When the Se_Mg defect in tetragonal MgC2 [P42/mnm] (1/16 substitution) is calculated with PET-OMat-S (machine-learned potential), the substitution energy is 4.55 eV.

When the P_O defect in gahnite (Al2ZnO4) (1/16 substitution) is calculated with r²SCAN, the substitution energy is 8.93 eV.

We ran PET-MAD-S 1.6 (machine-learned potential) on the Zr_Sc defect (6-fold site) in monoclinic CoSc2SiGe [C2/m] (1/12 substitution) and found that its substitution energy is 0.05 eV.

When the Ba_Sr defect in tetragonal AgLa2Sr [P4mm] (1/8 substitution) is calculated with GGA-PBEsol, the substitution energy is 0.09 eV.

When the Li_Mg defect (next to 2 Ag, 9 Mg and 3 Rh) in monoclinic AgRhMg3 [C2/c] (1/18 substitution) is calculated with rev-vdW-DF2 (remark: doubtful: it includes the strain energy of another functional's geometry), the substitution energy is -0.03 eV.

We ran HSE on the Sb_Ge defect (site 2 of 5) in triclinic Ge5Si2C9 [P1] (1/15 substitution) (remark: doubtful: it includes the strain energy of another functional's geometry) and found that its substitution energy is 1.62 eV.

When As-site vanadium (site 3 of 4) in monoclinic AsS2 [P21] (1/8 substitution) is calculated with rVV10, the substitution energy is -0.94 eV.

When Cd substituting for Ga in rhombohedral LaGaO3 [R-3c] (1 in 6) is calculated with DFT-LDA (remark: doubtful: it includes the strain energy of another functional's geometry), the substitution energy is 4.93 eV.

We ran HSE on Sb substituting for Te in CuZn2GaTe4 [I-42m] (1 in 16) (remark: doubtful: it includes the strain energy of another functional's geometry) and found that its substitution energy is 1.60 eV.

We ran OFR2 on the Cr_Nb defect in tetragonal NbTa2Sb [P42/mmc] (1/8 substitution) (remark: doubtful: it includes the strain energy of another functional's geometry) and found that its substitution energy is 1.06 eV.

When Hf substituting for Zr (site 3 of 3) in Zr5Ru [P4/mmm] (1 in 20) is calculated with r²SCAN+SOC, the substitution energy is 0.06 eV.

We ran GGA-PBEsol on Ni substituting for Co in HoCoIn5 [P4/mmm] (1 in 4) (remark: doubtful) and found that its substitution energy is -0.40 eV.

When the Ge_Ga defect in monoclinic GaCd2AgSe4 [Pm] (1/4 substitution) is calculated with GGA-PBEsol, the substitution energy is 0.87 eV.

We ran GGA-PBEsol on Sn substituting for Sb in BiSbTe [Pnma] (1 in 8) and found that its substitution energy is 0.24 eV.

When the Ag_Rh defect (site 2 of 3) in orthorhombic Rh4MgSr2As3 [C222] (1/12 substitution) is calculated with HSE (remark: doubtful: it includes the strain energy of another functional's geometry), the substitution energy is 1.78 eV.

When the Sb_Sn defect in rhombohedral SnIn2ZnO6 [R3] (1/7 substitution) is calculated with r²SCAN+rVV10 (remark: doubtful: it includes the strain energy of another functional's geometry), the substitution energy is 1.54 eV.

When the Sb_Mn defect (next to 8 Mn) in D03 Mn3Si (1/24 substitution) is calculated with GGA-PBEsol (remark: doubtful), the substitution energy is 2.29 eV.

When the Si_Sb defect (site 3 of 7) in triclinic Al3Ga2In2Sb7 [P1] (1/14 substitution) is calculated with GGA-PBEsol, the substitution energy is 0.85 eV.

When the Bi_Ti defect in GaTi2C MAX phase (1/16 substitution) is calculated with HSE, the substitution energy is 5.77 eV.

When the Pd_Pt defect (site 1 of 2) in rhombohedral Cu3Pt4 [R3] (1/16 substitution) is calculated with HSE, the substitution energy is 0.04 eV.

We ran optB86b-vdW on Ag substituting for Ir (site 1 of 3) in La2ScIr4Sb3 [C222] (1 in 12) (remark: doubtful: it includes the strain energy of another functional's geometry) and found that its substitution energy is 0.64 eV.

We ran r²SCAN+D3(BJ) on the Ge_Cu defect in roquesite (InCuS2) (1/8 substitution) and found that its substitution energy is 2.76 eV.

When the Nb_Sn defect in monoclinic SnTi2ZrS8 [P2/m] (1/4 substitution) is calculated with r²SCAN+D3(BJ), the substitution energy is -2.20 eV.

When the As_Te defect in tetragonal Mg2SeTe [P4/mmm] (1/8 substitution) is calculated with PET-OMAD-S (machine-learned potential), the substitution energy is 1.07 eV.

When Li substituting for Ca in CaV2O5 [P21/m] (1 in 4) is calculated with BLYP (remark: doubtful: it includes the strain energy of another functional's geometry), the substitution energy is 2.54 eV.

We ran HSE on the Pb_Ga defect (2-fold site) in hexagonal Ga9Ni2Sr [P6/mmm] (1/18 substitution) (remark: doubtful: the cell's symmetry or starting geometry may have kept it from a lower structure) and found that its substitution energy is 1.60 eV.

When the Si_Ga defect (next to 1 Au and 4 Te) in triclinic GaAuTe2 [P1] (1/8 substitution) is calculated with HSE06+D3(BJ), the substitution energy is 1.23 eV.

We ran rev-vdW-DF2 on the Se_As defect (next to 3 As and 1 Fe) in monoclinic FeAs4 [C2/m] (1/24 substitution) (remark: doubtful: it includes the strain energy of another functional's geometry) and found that its substitution energy is 0.40 eV.

We ran HSE on the Sn_Ge defect in orthorhombic Si7C5Ge2 [Imm2] (1/4 substitution) and found that its substitution energy is 0.99 eV.

We ran HSE on Hg substituting for Ag in YAgS2 [P2/m] (1 in 8) (remark: doubtful: it includes the strain energy of another functional's geometry) and found that its substitution energy is 1.24 eV.

When the Zr_Y defect in tetragonal Cu2YO4 [I41/a] (1/4 substitution) is calculated with SevenNet-0 (machine-learned potential), the substitution energy is -0.14 eV.

When the Sc_Ti defect (site 1 of 2) in tetragonal NbTaTi2C4 [P4mm] (1/8 substitution) is calculated with r²SCAN-L (remark: doubtful: it includes the strain energy of another functional's geometry), the substitution energy is 0.40 eV.